DFT results

monoclinic C14H18Ag2Cl4N2 (C2/m), -1.5% biaxial strain in the (001) plane | r2SCAN+D3(BJ) | volume: 10.8 Å³/atom
cubic Zr-Mo compound ZrMo3 (Fm-3m) | SCAN | volume: 16.7 Å³/atom
rhombohedral Na4ZnAs2 (sodium zinc arsenide) (R-3m) | SOGGA | volume: 26.3 Å³/atom
orthorhombic GdMn5P3 (gadolinium manganese phosphide) (Cmcm) | PBE+U | volume: 13.6 Å³/atom